When CuNi9O10 [P-1] is calculated with r2SCAN+U, the depth of the opposite-spin VBM below the overall VBM is 0.80 eV and the CBM offset between the two spin channels is 1.75 eV.
We ran r2SCAN+rVV10 on Cs2PaU2S6 [C2/m] and found that its depth of the opposite-spin VBM below the overall VBM is 2.67 eV and its CBM offset between the two spin channels is 0.44 eV.
We ran r2SCAN+U on KUPuBr6 [P-31c] and found that its depth of the opposite-spin VBM below the overall VBM is 4.05 eV and its CBM offset between the two spin channels is 0.59 eV.
When NaCaPuBr6 [P-31c] is calculated with r2SCAN+U, the depth of the opposite-spin VBM below the overall VBM is 0.92 eV and the CBM offset between the two spin channels is 1.70 eV.
When BaEuI2F2 [P4mm] is calculated with r2SCAN+rVV10, the depth of the opposite-spin VBM below the overall VBM is 3.01 eV and the CBM offset between the two spin channels is 0.08 eV.
When Zn3Fe8GaO16 [Pm] is calculated with r2SCAN+U, the depth of the opposite-spin VBM below the overall VBM is 0.97 eV and the CBM offset between the two spin channels is 0.13 eV.
We ran r2SCAN+U on RbTl2V3F12 [R-3m] and found that its depth of the opposite-spin VBM below the overall VBM is 2.34 eV and its CBM offset between the two spin channels is 1.32 eV.
When Sb3Br2F16 [C2/c] is calculated with r2SCAN+rVV10, the depth of the opposite-spin VBM below the overall VBM is 0.22 eV and the CBM offset between the two spin channels is 2.48 eV.